Computed values

rutile (titanium dioxide), Al-for-Ti substitution, charge +1, spin 1, about Cs symmetry, nucleus: Ti with 6 O at 1.83 to 2.15 Å, 2.15 Å from the atom with the most spin
functional: PBEsol on HSE06 geometries
isotropic ⁴⁷Ti hyperfine coupling a: 2.20 MHz
axial ⁴⁷Ti hyperfine coupling b (A∥ = a + 2b): -0.05 MHz
quadrupole coupling eQVzz/h of ⁴⁷Ti: 16.5 MHz
net spin on the atom (in its Voronoi cell): -0.030 electrons